formula  space group  method  remark  magnetic moment [μB/atom]
Si2Se3Cl2  Amm2, No. 38  rev-vdW-DF2  -  0.00
LuAg4In  F-43m  r2SCAN  -  0.00
TaO2(OCN)  P2_1, No. 4  rev-vdW-DF2  -  0.00
Li2CN2  I4/mmm  r2SCAN  -  0.00
lithium tetrahydroborate  I-4, No. 82  r2SCAN  -  0.00
Ni8Ga9  P-3m1, No. 164  r2SCAN  -  0.00
Cs3Nb2Cl15  P321  r2SCAN+rVV10  -  0.00
Rb3In2As3  P-62m, No. 189  r2SCAN+rVV10  -  0.00
KTl3F4  P4mm, No. 99  vdW-DF-cx  -  0.00
normal spinel dimagnesium titanate  -  r2SCAN  -  0.00
Tl2NiSiSe4  I4/mcm, No. 140  r2SCAN+rVV10  -  0.00
KGaGe  P6_3/mmc, No. 194  r2SCAN  -  0.00
β-silyl rubidium  -  r2SCAN+rVV10  -  0.00
CsKO2  P6_3/mmc, No. 194  r2SCAN  -  0.00
Al2WO6  P-31m, No. 162  r2SCAN+rVV10  -  0.00
BaAu2O2  I4_1/amd, No. 141  r2SCAN  -  0.00
Lu2TcAl  Fm-3m, No. 225  r2SCAN+rVV10  -  0.00
ScNbC2  R-3m, No. 166  r2SCAN  -  0.00
SrMgRhH6  F-43m  r2SCAN  -  0.00
palladium(II) selenate  C2/c, No. 15  r2SCAN+rVV10  -  0.00
Li2LaI3  R-3m, No. 166  r2SCAN+rVV10  the magnetic order is undecided  0.03
KPH2S4  Fdd2, No. 43  r2SCAN+rVV10  -  0.00
Li9Zn2P2F7  Imm2, No. 44  r2SCAN  -  0.00
YSn4As5  I4/m  r2SCAN  -  0.00
LiPt2Zn  I4/mmm, No. 139  r2SCAN  -  0.00
BaCdSnAs  P4/nmm, No. 129  r2SCAN  -  0.00
KSn2I4Br  I4/mcm, No. 140  r2SCAN+rVV10  -  0.00
Ca2IrH6  P-3m1, No. 164  r2SCAN  -  0.00
Th2O3Br2  R-3m  r2SCAN  -  0.00
Li2Ag  P6/mmm, No. 191  r2SCAN  -  0.00
cubic yttrium oxide fluoride  F-43m, No. 216  HSE06  -  0.00
BaIn2Po4  I422, No. 97  r2SCAN+rVV10  -  0.00